First-principles data

BaAg2ThBr8 in P-1 by r2SCAN+rVV10 → average Bader charge of Ag 0.48 e, average Bader charge of Ba 1.59 e, average Bader charge of Th 2.45 e, average Bader charge of Br -0.63 e
orthorhombic BaSrMgAs₂ in Cmc2₁ by r2SCAN+rVV10 → average Bader charge of Ba 1.33 e, average Bader charge of Sr 1.37 e, average Bader charge of Mg 1.54 e, average Bader charge of As -2.12 e
tetragonal Mg₄Ag₁₅Sn in P4/mmm by r2SCAN → average Bader charge of Mg 1.57 e, average Bader charge of Ag -0.43 e, average Bader charge of Sn 0.24 e
Sr2BiSbO6 in P21/c by r2SCAN → average Bader charge of Sr 1.63 e, average Bader charge of Bi 1.96 e, average Bader charge of Sb 3.00 e, average Bader charge of O -1.37 e
tetragonal Sc₄CBi₂ in I4/mmm by r2SCAN → average Bader charge of Sc 1.49 e, average Bader charge of C -2.36 e, average Bader charge of Bi -1.81 e
tetragonal ZrPd₅P in P4/mmm by r2SCAN → average Bader charge of Zr 1.84 e, average Bader charge of Pd -0.36 e, average Bader charge of P -0.06 e
tetragonal SrAg₆In₂ in P4/mmm by r2SCAN → average Bader charge of Sr 1.42 e, average Bader charge of Ag -0.19 e, average Bader charge of In -0.15 e
monoclinic LiSr₂CeSe₄ in P2/m by r2SCAN+rVV10 → average Bader charge of Li 0.92 e, average Bader charge of Sr 1.49 e, average Bader charge of Ce 1.81 e, average Bader charge of Se -1.43 e
Ba6Pt3Bi in P21/m by r2SCAN → average Bader charge of Ba 1.15 e, average Bader charge of Pt -1.71 e, average Bader charge of Bi -1.74 e
tetragonal Cu₂NiBS₄ in I-4 by r2SCAN → average Bader charge of Cu 0.60 e, average Bader charge of Ni 0.71 e, average Bader charge of B 1.60 e, average Bader charge of S -0.88 e
tetragonal BaSrAg₂S₂F₂ in P4mm by r2SCAN → average Bader charge of Ag 0.30 e, average Bader charge of Ba 1.59 e, average Bader charge of Sr 1.65 e, average Bader charge of S -1.07 e, average Bader charge of F -0.86 e
monoclinic Sr₂ScWO₆ in P2₁/c by r2SCAN+U → average Bader charge of Sr 1.63 e, average Bader charge of Sc 2.09 e, average Bader charge of W 2.86 e, average Bader charge of O -1.37 e
trigonal TiMnPt₂Ga₂ in P-3m1 by r2SCAN → average Bader charge of Ti 1.41 e, average Bader charge of Mn 0.74 e, average Bader charge of Pt -1.48 e, average Bader charge of Ga 0.41 e
orthorhombic LaCo₅P₂ in Immm by r2SCAN → average Bader charge of La 1.45 e, average Bader charge of Co -0.01 e, average Bader charge of P -0.70 e
LaAg2Sn in P63/mmc by r2SCAN → average Bader charge of La 1.55 e, average Bader charge of Ag -0.59 e, average Bader charge of Sn -0.37 e
alpha-Sr2V2O7 in P-1 by r2SCAN → average Bader charge of Sr 1.69 e, average Bader charge of V 2.23 e, average Bader charge of O -1.12 e
orthorhombic indium monofluoride in Pbcm by r2SCAN+rVV10 → average Bader charge of In 0.83 e, average Bader charge of F -0.83 e
C26H18Cl2N2Pd in P-1 by r2SCAN+rVV10 → average Bader charge of N -1.24 e, average Bader charge of H 0.07 e, average Bader charge of Pd 0.74 e, average Bader charge of C 0.06 e, average Bader charge of Cl -0.57 e
monoclinic Sr₂Pt₂In₃ in C2/m by r2SCAN → average Bader charge of Sr 1.35 e, average Bader charge of Pt -1.47 e, average Bader charge of In 0.08 e
Y3Si in Pnma by r2SCAN → average Bader charge of Y 0.88 e, average Bader charge of Si -2.64 e
tetragonal TcPt₃ in I4/mmm by r2SCAN → average Bader charge of Tc 0.85 e, average Bader charge of Pt -0.28 e
tetragonal AgAl₃As₂Se₂ in P-4m2 by r2SCAN → average Bader charge of Ag 0.35 e, average Bader charge of Al 2.13 e, average Bader charge of As -2.08 e, average Bader charge of Se -1.28 e
monoclinic RbKBeI₄ in P2₁/m by r2SCAN+rVV10 → average Bader charge of Rb 0.85 e, average Bader charge of K 0.84 e, average Bader charge of Be 1.62 e, average Bader charge of I -0.83 e
monoclinic KP₂Po in P2₁/m by r2SCAN+rVV10 → average Bader charge of K 0.79 e, average Bader charge of P -0.16 e, average Bader charge of Po -0.46 e
tetragonal CaCrCuAs₂ in I-4m2 by r2SCAN → average Bader charge of Ca 1.47 e, average Bader charge of Cr 0.84 e, average Bader charge of Cu 0.06 e, average Bader charge of As -1.19 e
triclinic chromium(III) selenide in P-1 by r2SCAN → average Bader charge of Cr 1.24 e, average Bader charge of Se -0.83 e
tetragonal Co₂AlB₂ in P4/mbm by r2SCAN → average Bader charge of Co -0.37 e, average Bader charge of Al 2.18 e, average Bader charge of B -0.71 e
monoclinic C₄H₄O₄Pb in P2₁/c by r2SCAN+rVV10 → average Bader charge of Pb 1.52 e, average Bader charge of H 0.07 e, average Bader charge of C 0.83 e, average Bader charge of O -1.28 e
rhombohedral Sc₄Ni₂RuGa in R-3m by r2SCAN → average Bader charge of Sc 1.49 e, average Bader charge of Ni -1.31 e, average Bader charge of Ru -1.94 e, average Bader charge of Ga -1.39 e
orthorhombic Ca₂Pd₃P₃ in Immm by r2SCAN → average Bader charge of Ca 1.44 e, average Bader charge of Pd -0.36 e, average Bader charge of P -0.60 e
orthorhombic NbVRhPt in Pmmm by r2SCAN → average Bader charge of Nb 1.19 e, average Bader charge of V 1.03 e, average Bader charge of Rh -0.83 e, average Bader charge of Pt -1.39 e
orthorhombic MgCo₆AsP₃ in Amm2 by r2SCAN → average Bader charge of Mg 1.67 e, average Bader charge of Co 0.13 e, average Bader charge of As -0.54 e, average Bader charge of P -0.63 e